DFT results

| Compound | System | Functional | Remark | Thermodynamic energy threshold E_thr at 0 K [eV] |
|---|---|---|---|---|
| the gas-phase ion-pair formation e⁻ + RuO3 → RuO2⁺ + O⁻ + e⁻ | - | B2GP-PLYP-D3(BJ)//ωB97X-D3(BJ) | not checked against measurements | 13.51 |
| gas-phase dissociative ionization e⁻ + SiMe3(NEtMe) → SiMe2(NEtMe) + CH3⁺ + 2 e⁻ | - | r2SCAN-D4//ωB97X-D3(BJ) | not checked against measurements | 13.67 |
| the gas-phase dissociative electron attachment e⁻ + GaCl2(StBu) → GaCl2⁻ + StBu | - | ωB97M-V//ωB97X-D3(BJ) | not checked against measurements | 0.22 |
| gas-phase dissociative ionization e⁻ + GaMe2(CF3) → GaMe2⁺ + CF3 + 2 e⁻ | - | B2GP-PLYP-D3(BJ)//ωB97X-D3(BJ) | not checked against measurements | 9.13 |
| gas-phase electron-impact dissociative ionization MoOCl3 + e⁻ → Cl⁺ + MoOCl2 + 2e⁻ | - | r2SCAN-D4//ωB97X-D3(BJ) | not checked against measurements | 16.60 |
| gas-phase dissociative ionization e⁻ + HfCp(OH) → HfCp⁺ + OH + 2 e⁻ | - | CCSD(T)//ωB97X-D3(BJ) | not checked against measurements; a ground state's spin is unsure | 11.81 |
| gas-phase ion-pair formation e⁻ + RuMeF → RuF⁺ + CH3⁻ + e⁻ | - | PBE0-D3(BJ)//ωB97X-D3(BJ) | not checked against measurements | 10.81 |
| reaction AlH2Br(g) + e⁻ → AlH2⁻(g) + Br(g) | - | ωB97M-V//ωB97X-D3(BJ) | not checked against measurements | 3.32 |
| gas-phase ion-pair formation e⁻ + BuPO3H2 → CH3CH2CH2CH2P(O)OH⁺ + OH⁻ + e⁻ | parent molecule: butylphosphonic acid | B2GP-PLYP-D3(BJ)//ωB97X-D3(BJ) | not checked against measurements | 10.39 |
| gas-phase electron-impact dissociative ionization SnH2F2 + e⁻ → H⁺ + SnHF2 + 2e⁻ | - | CCSD(T)//ωB97X-D3(BJ) | not checked against measurements | 16.74 |
| gas-phase dissociative electron attachment e⁻ + SiF2(NHMe) → SiF(NHMe) + F⁻ | - | B2GP-PLYP-D3(BJ)//ωB97X-D3(BJ) | not checked against measurements | 1.14 |
| the gas-phase ion-pair formation e⁻ + WOCl4(NCMe) → WOCl4⁻ + MeCN⁺ + e⁻ | NCMe: acetonitrile | PBE0-D3(BJ)//ωB97X-D3(BJ) | not checked against measurements | 8.90 |